Computed values

monoclinic BiBO3 (space group P2_1/c), missing oxygen atom, on the 4e position, fractional coordinates 0.26, 0.02, 0.36
functional: r2SCAN with HSE06 band edges
remark: further charges may be stable
(+2/0) CTL above the VBM: 2.73 eV
(+2/0) CTL below the CBM: 1.70 eV
(0/-2) CTL above the VBM: 3.24 eV
(0/-2) CTL below the CBM: 1.19 eV

monoclinic GaAl2Sb3 (space group Cc), antimony-on-aluminum antisite defect, position 4a, x/a = 0.0, y/b = 0.42, z/c = 1.0
functional: HSE
(+2/+1) CTL above the VBM: 0.58 eV
(+2/+1) CTL below the CBM: 1.01 eV
(+1/0) CTL above the VBM: 0.92 eV
(+1/0) CTL below the CBM: 0.67 eV
(0/-1) CTL above the VBM: 1.56 eV
(0/-1) CTL below the CBM: 0.02 eV